Computed values

PBE+D3 run on rhombohedral ordered In₀.₅Ga₀.₅Se (space group R3m, No. 160), neutral In vacancy (V_In), simulation box of 28 atoms (remark: doubtful: the moment doesn't fit the electron count, so bands are partly filled on this k-mesh) finished: net spin moment of the cell = 0.551 μB, largest spin moment on one atom = 0.147 μB
HSE06 run on hexagonal ordered GaSe₀.₅S₀.₅ (space group P-6m2, No. 187), P substituting for S (P_S), x_P = 12.5% (remark: doubtful) finished: net spin moment of the cell = 0.500 μB, largest spin moment on one atom = 0.124 μB
GGA-PBEsol run on In4AsP3 (space group P-43m), neutral P vacancy, 32-atom cell (remark: doubtful) finished: net spin moment of the cell = 0.250 μB, largest spin moment on one atom = 0.013 μB
TPSS run on tetragonal ordered Ge₂.₅Si₀.₅N₄ (space group I-4, No. 82), neutral Ge vacancy (V_Ge) (site 1 of 2), simulation box of 28 atoms finished: net spin moment of the cell = 4 μB, largest spin moment on one atom = 0.515 μB
PBE+D3 run on monoclinic GeSi₂O₆ (space group C2, No. 5), neutral interstitial Li (Liᵢ), simulation box of 36 atoms finished: net spin moment of the cell = 1 μB, largest spin moment on one atom = 0.784 μB
GGA-PBE run on rhombohedral Ba₂LaSbO₆ (space group R-3, No. 148), Mg substituting for La (Mg_La), 1 of 4 replaced (remark: doubtful) finished: net spin moment of the cell = 0.001 μB, largest spin moment on one atom = 0.000 μB
HSE06 run on rhombohedral InAlS₃ (space group R3c, No. 161), Sn substituting for In (Sn_In), 1 of 6 replaced (remark: doubtful) finished: net spin moment of the cell = 0.977 μB
GGA-PBE run on AuBe5-type ZrNi5 (space group F-43m), Mo substituting for Zr, 1 in 4 (remark: doubtful) finished: net spin moment of the cell = 0.004 μB